Simulation summary

HSE gives a 2D form of Hf1 S2 Se2 Sn1 [Pm] (layer count 1) (remark: doubtful: the step to a band edge, which was taken from another method's bands, may not hold here) an electron affinity of 6.1 eV.
GGA-PBEsol gives the (110) surface of LaAlGe [I41md] (6.2 Å film) an average DOS within approximately ±0.2 eV of the Fermi level of 0.409 states/eV per atom.
r²SCAN predicts that a film with its surfaces parallel to the (10-10) planes of Ru (thickness ≈ 12 Å) has an average DOS within approximately ±0.2 eV of the Fermi level of 1.104 states/eV per atom.
MACE-MPA-0 (machine-learned potential) predicts that Y4Sc2AlInN8 [Pm] has a formation energy of -1.4 eV per atom.